First-principles data

With HSE06, we obtain for beta-AlNa$_{3}$F$_{6}$ (space group #71) a calculated direct gap E$_{g}$^dir of 8.32 eV and a bandgap calculated with spin–orbit coupling (SOC) of 8.31 eV.
With r2SCAN, we obtain for ZnRh$_{4}$Ca$_{2}$Sb$_{3}$ (space group #115) a real part of the dielectric function at 633 nm of -4.6 and an imaginary permittivity ε″ at 633 nm of 14.
With HSE06, we obtain for ScMnLi$_{2}$S$_{4}$ (space group #10) a calculated band gap in one spin channel of 2.59 eV.
With r2SCAN, we obtain for ZnAuMn (space group #189) an electron occupation of the 3d subshell per manganese atom of 5.6, a Mn 3d-band center vs. E$_{F}$ (occupied states) of -3.25 eV, an electron occupation of the 5d subshell per gold atom of 9.7, an Au 5d-band center vs. E$_{F}$ (occupied states) of -5.26 eV, an electron occupation of the 3d subshell per zinc atom of 10 and a Zn 3d-band center vs. E$_{F}$ (occupied states) of -7.53 eV.
With r2SCAN+rVV10, we obtain for BiPt$_{2}$BaSb (space group #11) a g(E$_{F}$) of 0.49 per eV per atom.
With r2SCAN, we obtain for MnTaHf (space group #74) a 44 component of the elastic stiffness tensor in Voigt notation of 76.1 GPa, a 55 component of the elastic stiffness tensor in Voigt notation of 38.6 GPa and a 66 component of the elastic stiffness tensor in Voigt notation of 76.6 GPa.
With r2SCAN+U shifted to the HSE06 gap, we obtain for Fr2AgFeF6 (space group Fm-3m) a n(0) of 1.65, an ε$_{∞}$ of 2.74, an index of refraction at 589 nm of 1.68, a V-number of 44, an E$_{onset}$ (direct absorption, α = 1/μm) of 4.89 eV and a calculated optical absorption onset relative to E$_{g}$ of 0.85 eV.
Calculations on FeVZr (space group #38) with r2SCAN yield a 4d-projected local density of states at the Fermi level per eV per zirconium atom of 0.60, a 3d-projected local density of states at the Fermi level per eV per vanadium atom of 0.89 and a 3d-projected local density of states at the Fermi level per eV per iron atom of 0.49.
With r2SCAN, we obtain for ZnAg$_{5}$ (space group #189) an absorptive part of the interband relative permittivity at 3 eV of 1.3 and an absorptive part of the interband relative permittivity at 5 eV of 3.8.
Calculations on Ti$_{2}$BaAs$_{2}$ (space group #139) with r2SCAN yield an unscreened Drude ħω_p of 2.84 eV, a lowest bulk plasmon energy of 13.32 eV, an absorptance averaged over the solar spectrum in the opaque limit of 63 %, a daylight transmission at 10 nm thickness of 45 % and an absorptive part ε$_{2}$ of the interband dielectric function averaged from 800 to 2500 nm of 9.2.
Calculations on (C$_{6}$H$_{6}$O$_{2}$)(C$_{10}$H$_{2}$N$_{4}$) (space group #2) with r2SCAN+rVV10 yield a conduction-band effective mass of 2.20 mₑ.
Calculations on LuAg4 (space group I4/m) with r2SCAN yield a 5d-projected local density of states at the Fermi level per eV per lutetium atom of 0.77, a 4f-projected local density of states at the Fermi level per eV per lutetium atom of 0.001 and a 4d-projected local density of states at the Fermi level per eV per silver atom of 0.032.
Calculations on SnInCuS$_{4}$ thiospinel (space group #74) with r2SCAN yield a bulk modulus B$_{0}$ of 78 GPa.
Calculations on NbMnLaCaO$_{6}$ (space group #7) with r2SCAN+U yield a magnetization M of 0.00 μB/atom.
Calculations on RbSe$_{2}$IO$_{8}$ (space group #12) with HSE06 yield a calculated direct gap E$_{g}$^dir of 3.76 eV, a bandgap calculated with spin–orbit coupling (SOC) of 3.60 eV and a calculated SOC-corrected minimum direct gap of 3.79 eV.
Calculations on Mg5Au3Zn (space group P63/mcm) with r2SCAN yield an enthalpy of formation of -0.46 eV/atom.